Calculated properties

Calculations on the reaction O-H* + La(iPrCp)3 → O-La(iPrCp)2* + iPrCpH (first ligand exchange) on low-cristobalite SiO2(101) carrying 4.9 single (Q³) SiOH groups per 100 Å² (1.63 nm² cell) with transition-state theory on HSE06-D3(BJ)//r²SCAN+rVV10 (remark: r2SCAN+rVV10 missed its lab check on barriers; crowded by its periodic images; the products lie above the transition state) yield a log10 of the rate constant of crossing the barrier in s⁻¹ (from the adsorbed state, 100 °C) of 4.5, a log10 of the rate constant of crossing the barrier in s⁻¹ (from the adsorbed state, 200 °C) of 6.2, a log10 of the rate constant of crossing the barrier in s⁻¹ (from the adsorbed state, 300 °C) of 7.3 and a log10 of the rate constant of crossing the barrier in s⁻¹ (from the adsorbed state, 400 °C) of 8.1. With transition-state theory on RPBE//r²SCAN+rVV10, we obtain for the reaction SiCl2* → SiCl* + Cl* (decomposition of an adsorbed fragment; the group's Cl moves to a surface Ge atom that is two bonds from its site) bridging the two atoms of one dimer (Ge and Ge) on (001)-(2×1) surface of Ge, clean away from the reaction site (2.56 nm² cell) (remark: r2SCAN+rVV10 missed its lab check on barriers) a log10 of the rate constant of crossing the barrier in s⁻¹ (300 °C) of 6.2, a log10 of the rate constant of crossing the barrier in s⁻¹ (400 °C) of 7.1 and a log10 of the rate constant of crossing the barrier in s⁻¹ (500 °C) of 7.8.